{"compound": "Li8SrPb3Ge4S16", "space_group": "No. 119", "method": "HSE06 with spin-orbit coupling", "narrowing of HSE06's band gap by spin-orbit coupling [eV]": 0.78}
{"compound": "In8AsP7", "space_group": "F-43m", "method": "HSE06 with spin-orbit coupling", "narrowing of HSE06's band gap by spin-orbit coupling [eV]": 0.05}